1. A-type La2O3, F_O-Zr_La, charge +1, spin 1/2, on the O site with 6 La at a mean 2.73 Å, about C1 symmetry, nucleus: La with 6 O at 2.32 to 2.66 Å and 1 F at 2.76 Å, 4.08 Å from the atom with the most spin: PBEsol on HSE06 geometries (remark: hardly checked against measurements for such a metal; the isotropic part lacks core polarization) isotropic hyperfine constant a_iso of ¹³⁹La 13.4 MHz, b(¹³⁹La) (A∥ = a_iso + 2b) 0.81 MHz